{"compound": "Zn2Mn3O8", "space_group": "R-3m", "method": "PBE", "crystal density [g/cm3]": 5.05, "energy above the convex hull of competing phases [meV/atom]": 72, "cohesive energy (E_coh) [eV per atom]": 4.54, "expt.": "Zn2Mn3O8 (ordered spinel): density 5.06 g/cm³ (X-ray density)"}
{"compound": "TiWC2", "space_group": "Pnma", "method": "r2SCAN", "crystal density [g/cm3]": 9.94, "cohesive energy (E_coh) [eV per atom]": 7.31, "electronic density of states at the Fermi level N(EF) [per eV per atom]": 0.19}
{"compound": "Mg", "space_group": "I4/mmm", "method": "r2SCAN", "crystal density [g/cm3]": 1.79, "energy above the convex hull of competing phases [meV/atom]": 27, "cohesive energy (E_coh) [eV per atom]": 1.68, "electronic density of states at the Fermi level N(EF) [per eV per atom]": 0.39, "expt.": "Mg (P63/mmc): density 1.74 g/cm³ (cast); Mg (hexagonal, P63/mmc): cohesive energy 1.51 eV per atom"}
{"compound": "Ho2HgO4", "space_group": "C2/m", "method": "r2SCAN", "crystal density [g/cm3]": 9.68, "energy above the convex hull of competing phases [meV/atom]": -11}
{"compound": "rhombohedral LaWN3", "method": "r2SCAN+rVV10", "crystal density [g/cm3]": 9.43, "energy above the convex hull of competing phases [meV/atom]": -121, "cohesive energy (E_coh) [eV per atom]": 6.69}
{"compound": "Ba2Ca(BO3)2", "space_group": "C2/m", "method": "r2SCAN", "crystal density [g/cm3]": 4.72, "energy above the convex hull of competing phases [meV/atom]": -35, "cohesive energy (E_coh) [eV per atom]": 6.34}
{"compound": "Ti3N3IBr2", "space_group": "Pmmn", "method": "r2SCAN+rVV10", "crystal density [g/cm3]": 4.52, "energy above the convex hull of competing phases [meV/atom]": -2, "cohesive energy (E_coh) [eV per atom]": 5.29}
{"compound": "Cs2AgVCl6", "space_group": "P-3m1", "method": "r2SCAN+rVV10", "crystal density [g/cm3]": 3.80, "energy above the convex hull of competing phases [meV/atom]": 2, "cohesive energy (E_coh) [eV per atom]": 3.57}
{"compound": "Li3BAs2Se8", "space_group": "P-4", "method": "r2SCAN", "crystal density [g/cm3]": 4.13, "energy above the convex hull of competing phases [meV/atom]": 77, "cohesive energy (E_coh) [eV per atom]": 3.12}
{"compound": "SrAl4", "space_group": "I4/mmm", "method": "r2SCAN", "crystal density [g/cm3]": 2.92, "energy above the convex hull of competing phases [meV/atom]": -68, "cohesive energy (E_coh) [eV per atom]": 3.49, "electronic density of states at the Fermi level N(EF) [per eV per atom]": 0.25, "expt.": "density 2.948 g/cm³ (X-ray density)"}
{"compound": "Tl4CuTe3", "space_group": "I4/mcm", "method": "r2SCAN+rVV10", "crystal density [g/cm3]": 9.16, "energy above the convex hull of competing phases [meV/atom]": 196, "cohesive energy (E_coh) [eV per atom]": 2.73, "electronic density of states at the Fermi level N(EF) [per eV per atom]": 0.65}
{"compound": "Na2Ca4Te2Se3", "space_group": "P-3m1", "method": "r2SCAN+rVV10", "crystal density [g/cm3]": 3.79, "energy above the convex hull of competing phases [meV/atom]": 84, "cohesive energy (E_coh) [eV per atom]": 4.05}